Calculated properties

r2SCAN meta-GGA run on As2 Ca1 Ge2 in No. 166 finished: net magnetic moment μ = 0.00 Bohr magnetons per atom
HSE06 hybrid DFT run on Ca7 Li2 Mg12 P12 S2 in No. 156 finished: net magnetic moment μ = 0.00 Bohr magnetons per atom
r2SCAN meta-GGA run on Se3 Tl2 Zr1 in No. 11 finished: net magnetic moment μ = 0.00 Bohr magnetons per atom
r2SCAN meta-GGA run on K2 Mo1 N12 Nb2 Si6 in No. 189 finished: net magnetic moment μ = 0.00 Bohr magnetons per atom
r2SCAN meta-GGA run on Br9 Mg1 Rb3 Ti1 in No. 182 finished: net magnetic moment μ = 0.00 Bohr magnetons per atom
r2SCAN meta-GGA run on LiNbO3-type ZnSnO3 finished: net magnetic moment μ = 0.00 Bohr magnetons per atom
vdW-DF3-opt2 run on As2 Pb2 Sn1 in No. 166 finished: net magnetic moment μ = 0.00 Bohr magnetons per atom
HSE06+D3 run on Cl2 O1 W1 in No. 12 finished: net magnetic moment μ = 0.00 Bohr magnetons per atom
r2SCAN meta-GGA run on Be4 Se5 Zn1 in No. 119 finished: net magnetic moment μ = 0.00 Bohr magnetons per atom
r2SCAN meta-GGA run on Ir1 Pt4 Se4 in No. 14 finished: net magnetic moment μ = 0.00 Bohr magnetons per atom
HSE06 hybrid DFT run on Hf1 O12 Ti5 in No. 65 finished: net magnetic moment μ = 0.00 Bohr magnetons per atom
HSE06 hybrid DFT run on Se1 Zn1 finished: net magnetic moment μ = 0.00 Bohr magnetons per atom
r2SCAN meta-GGA run on As1 Ga2 Ge2 in No. 141 finished: net magnetic moment μ = 0.00 Bohr magnetons per atom
HSE06 hybrid DFT run on Bi1 O4 Sc1 in No. 13 finished: net magnetic moment μ = 0.00 Bohr magnetons per atom
r2SCAN meta-GGA run on NiPdSi2 in Pmc21 finished: net magnetic moment μ = 0.00 Bohr magnetons per atom
r2SCAN meta-GGA run on C5 Si2 in No. 33 finished: net magnetic moment μ = 0.00 Bohr magnetons per atom